Calculations on Ni₇Pt₄Ir (space group P-3m1, No. 164) with r2SCAN meta-GGA yield a density of states within about 0.4 eV of the Fermi energy of 0.960 states/eV per atom, a near-EF spin polarization of -50.48 % and a highest spin moment of any atom of 0.945 μB. Calculations on a neutral Ag-on-Zn antisite (next to 11 Zn) in HfAgZn14 (space group Amm2) (32-atom cell, from the pure elements) with PET-OMAD-S (machine-learned potential) yield a formation enthalpy of -0.19 eV. Calculations on bromine substituting for sulfur (6-fold site) in Nb₃S₄ (space group P6₃/m, No. 176) (dopant: Br, 4.17%) with r2SCAN+rVV10+SOC yield a density of states within about 0.4 eV of the Fermi energy of 0.406 states/eV per atom. Calculations on orthorhombic antimony trioxide (001) (space group Pccn, No. 56) (5.4 Å thin film) with r2SCAN meta-GGA yield an electron affinity (EA) of 5.26 eV. With HSE12, we obtain for Mo₉W (110) (space group P4/mmm, No. 123) (6.6 Å thin film) an electron work function of 4.84 eV. With HSE06 hybrid DFT, we obtain for the neutral zinc vacancy (site 2 of 4) in Zn₄CdMgS₆ (space group P3m1, No. 156) (36-site supercell) (remark: doubtful: the moment doesn't fit the electron count, so bands are partly filled on this k-mesh) a calculated max. energy gap near EF of 2.365 eV, a calculated E_gap (HOMO-LUMO) of 0.000 eV, a total magnetization of the cell of 1 μB and a highest spin moment of any atom of 0.301 μB. Calculations on cobalt substituting for tungsten in barium tungstate (BaWO₄) (space group C2/c, No. 15) (substitution level 1/4) with r2SCAN+rVV10 (remark: doubtful: it includes the strain energy of another functional's geometry) yield a substitution energy of 8.78 eV. With r2SCAN meta-GGA, we obtain for VNb₂O₆ (space group C2/m, No. 12) a net magnetization of 0.33 Bohr magnetons per atom.